Calculated properties

compound & space group & system & theory & remark & result \\
\hline
ferroelectric orthorhombic zirconium oxide & - & neutral H interstitial defect (H$_\text{i}$), 24-site supercell, μ_O at the O-rich limit & DFT-PBE & doubtful: it includes the strain energy of another functional's geometry & defect formation enthalpy ΔH$_f$ 2.45 eV \\
Sc$_3$Ga$_2$AlN$_6$ & No. 8 & neutral Ga vacancy defect (VGa) (site 2 of 2), 36-atom cell, chemical potentials of the pure elements & MACE-MPA-0 (machine-learned potential) & - & defect formation enthalpy ΔH$_f$ 3.82 eV \\
ZnAl$_6$SnN$_8$ & No. 6 & neutral N vacancy defect (VN) (site 3 of 6), cell size N$_{atoms}$ = 32 & DFT (LDA) & doubtful: the moment doesn't fit the electron count, so bands are partly filled on this k-mesh & calculated largest energy gap near the Fermi level 2.195 eV; calculated energy of the lowest unoccupied state relative to the highest occupied state 0.000 eV \\
cubic rubidium tetrahydroborate & No. 216 & (001) surface plane, thickness t = 7.0 Å & DFT-PBEsol & - & E$_{vac}$ − E$_{CBM}$ 0.49 eV \\
BaFe$_2$S$_3$ & No. 63 & (110) surface plane, thickness t = 6.6 Å & DFT-PBEsol & doubtful & electronic DOS in a window of about ±0.2 eV centered on the Fermi energy 0.761 states/eV per atom \\
NbSSe & R3m & sheet, 3 layers & DFT-PBE & doubtful & work function Φ 5.87 eV \\
MgLa$_6$Al & No. 123 & neutral La vacancy defect (VLa) (next to 2 Al, 8 La and 2 Mg), 32-atom cell, chemical potentials of the pure elements & DFT-r2SCAN & - & defect formation enthalpy ΔH$_f$ 1.19 eV \\
KYOS & No. 25 & neutral K vacancy defect (VK), 32-atom cell, chemical potentials of the pure elements & vdW-DF-cx & doubtful: it includes the strain energy of another functional's geometry & defect formation enthalpy ΔH$_f$ 2.44 eV \\